Simulation summary

SiO2 (silicon dioxide) [C222_1] / r²SCAN / strongest infrared line: 1083 cm-1 / strongest infrared line's intensity: 612 km/mol / total infrared intensity: 2495 km/mol / highest polar longitudinal frequency: 1284 cm-1
AlPO4 (aluminum orthophosphate) [I-4] / r²SCAN / strongest infrared line: 1113 cm-1 / strongest infrared line's intensity: 2071 km/mol / total infrared intensity: 4434 km/mol / highest polar longitudinal frequency: 1240 cm-1
TeS [P1] / r²SCAN+rVV10 and r²SCAN / strongest infrared line: 168 cm-1 / strongest infrared line's intensity: 60.2 km/mol / total infrared intensity: 296 km/mol / highest polar longitudinal frequency: 422 cm-1
MnPS3 (manganese phosphorus trisulfide) [P-31m] / PBEsol+U / strongest infrared line: 558 cm-1 / strongest infrared line's intensity: 940 km/mol / total infrared intensity: 1549 km/mol / highest polar longitudinal frequency: 588 cm-1
zircon-type terbium(III) arsenate / r²SCAN / strongest infrared line: 791 cm-1 / strongest infrared line's intensity: 1649 km/mol / total infrared intensity: 3935 km/mol / highest polar longitudinal frequency: 935 cm-1
LaOBr (lanthanum oxybromide) [P4/nmm] / r²SCAN / strongest infrared line: 287 cm-1 / strongest infrared line's intensity: 1336 km/mol / total infrared intensity: 1892 km/mol / highest polar longitudinal frequency: 528 cm-1
Y6WO12 [R-3] / r²SCAN / strongest infrared line: 327 cm-1 / strongest infrared line's intensity: 4943 km/mol / total infrared intensity: 20180 km/mol / highest polar longitudinal frequency: 698 cm-1
LiSr3SbO6 [R-3c] / r²SCAN / strongest infrared line: 597 cm-1 / strongest infrared line's intensity: 1196 km/mol / total infrared intensity: 6790 km/mol / highest polar longitudinal frequency: 678 cm-1
Y2MnSnO6 [R3] / r²SCAN+U and HSE06 / strongest infrared line: 417 cm-1 / strongest infrared line's intensity: 1725 km/mol / total infrared intensity: 7829 km/mol / highest polar longitudinal frequency: 649 cm-1
FeInGaF6 [C2] / r²SCAN+U and HSE06 / strongest infrared line: 370 cm-1 / strongest infrared line's intensity: 379 km/mol / total infrared intensity: 2202 km/mol / highest polar longitudinal frequency: 524 cm-1
(O2)SnF5 [C2] / r²SCAN+rVV10 and HSE06 / strongest infrared line: 621 cm-1 / strongest infrared line's intensity: 324 km/mol / total infrared intensity: 2242 km/mol / highest polar longitudinal frequency: 1804 cm-1
defect chalcopyrite magnesium gallium selenide / r²SCAN+rVV10 and r²SCAN / strongest infrared line: 278 cm-1 / strongest infrared line's intensity: 509 km/mol / total infrared intensity: 1606 km/mol / highest polar longitudinal frequency: 313 cm-1